Calculations on Ca3Zn2Si4 in C2/m with r²SCAN+D4 yield a density of states within about 0.2 eV of the Fermi level of 0.262 states/eV per atom.
Calculations on Mn3C2 in R-3c with GGA-PBEsol yield a density of states within about 0.2 eV of the Fermi level of 0.693 states/eV per atom, a spin polarisation near the Fermi level of 2.14 % and a largest spin moment on one atom of 1.760 μB.
Calculations on the (100) surface plane of PdSrSi3 in I4mm (film thickness 6.4 Å) with r²SCAN+SOC (remark: doubtful) yield a density of states within about 0.2 eV of the Fermi level of 0.398 states/eV per atom.
Calculations on a free-standing 2D crystal of stage-2 LiC12 (2 monolayers) with r²SCAN+D3(BJ) yield a density of states within about 0.2 eV of the Fermi level of 0.130 states/eV per atom.
Calculations on ZnRu4Ti5 in P4/mmm with GGA-PBEsol yield a density of states within about 0.2 eV of the Fermi level of 0.285 states/eV per atom, a shear modulus (Hill average) of 102.7 GPa, a Young's modulus (Hill average) of 263.7 GPa, an elastic constant C11 of 387.0 GPa, an elastic constant C12 of 117.9 GPa and an elastic constant C13 of 131.3 GPa.
Calculations on a (11-20)-oriented film of Mo2C (thickness ~10 Å, Cr replacing the outermost Mo atoms) with r²SCAN yield a density of states within about 0.2 eV of the Fermi level of 0.632 states/eV per atom, a spin polarisation near the Fermi level of 12.23 % and a largest spin moment on one atom of 2.845 μB.
Calculations on the (001) surface plane of WMg3N3 in Cmcm (film thickness 11.1 Å) with r²SCAN+D3(BJ)-ATM+SOC yield a density of states within about 0.2 eV of the Fermi level of 0.184 states/eV per atom.
Calculations on the (110) surface of TiVZn4 in P4/mmm (9.6 Å film) with WC (remark: doubtful) yield a density of states within about 0.2 eV of the Fermi level of 0.577 states/eV per atom, a spin polarisation near the Fermi level of -4.59 % and a largest spin moment on one atom of 1.753 μB.